With PBEsol, we obtain for Pd replacing Cu (Pd_Cu) in RuCuAl2 (Cmme, No. 67) (substitution level 1/8) an electronic density of states near the Fermi level (within about 0.4 eV) of 0.482 states/eV per atom.